| Compound | Symmetry | System | Theory | Remark | Substitution energy [eV] |
|---|---|---|---|---|---|
| Pb6Se5Te | P-3m1 | Na substituting for Pb (site 1 of 3), 1 in 18 | r²SCAN | - | -0.58 |
| wurtzstannite Cu₂CdGeS₄ | - | substitutional Br on the S site (Br_S) (site 2 of 3), site fraction 1/16 | r2SCAN+D3(BJ)-ATM | - | 1.12 |
| Ag3In | C2/m | Sn substituting for In, 1 in 8 | WC | doubtful: it includes the strain energy of another functional's geometry | 0.21 |
| monoclinic B₄P₂AsSb | No. 8 | substitutional Sn on the As site (Sn_As), site fraction 1/4 | PET-OMat-S+D3(BJ) (machine-learned potential) | - | 1.50 |
| U3H2O10 | P-1 | F substituting for O (site 5 of 5), 1 in 20 | HSE06 | doubtful: it includes the strain energy of another functional's geometry | -0.86 |
| AgCu8In3 | P3m1 | Ge substituting for In (next to 3 Ag, 12 Cu and 1 In), 1 in 9 | HSE06 | doubtful: it includes the strain energy of another functional's geometry | 0.81 |
| triclinic MgCd₂ZnTe₄ | No. 1 | substitutional Ag on the Mg site (Ag_Mg), site fraction 1/4 | PBEsol | - | 2.11 |
| tetragonal NiAl | No. 141 | substitutional Ga on the Al site (Ga_Al), site fraction 1/18 | LDA | doubtful: it includes the strain energy of another functional's geometry | 0.37 |
| Rb2VF2Cl4 | C2/m | S substituting for Cl (site 1 of 2), 1 in 16 | r²SCAN | - | 2.08 |
| AlB2-type CrB₂ | No. 191 | substitutional Ga on the Cr site (Ga_Cr), site fraction 1/8 | PBEsol | - | 3.57 |
| monoclinic ordered Hg₀.₂₅Zn₀.₇₅S | No. 6 | substitutional Se on the S site (Se_S) (site 3 of 4), site fraction 1/16 | MACE-MPA-0 (machine-learned potential) | - | 0.09 |
| tetragonal BaMgAu₂Ga | No. 119 | substitutional Cd on the Au site (Cd_Au), site fraction 1/10 | PET-OMat-S (machine-learned potential) | - | 0.99 |